Compound	Case	Functional	Atoms-in-molecules (AIM) charge on Ge in the ground state [e]	Atoms-in-molecules (AIM) charge on Ge with the core vacancy present and its charge counted [e]
bare (100)-oriented germanium surface with asymmetric dimers in a primitive (2×2) pattern	surface Ge atom (bonded to 3 Ge, and to Co of the adsorbate; 0.5 Å below the adsorbate-free surface's top heavy atom) beside intact adsorbed CoCp(CO)2, adsorbate coverage of 0.78 per nm²	r2SCAN on r2SCAN+rVV10 geometries	0.07	-0.24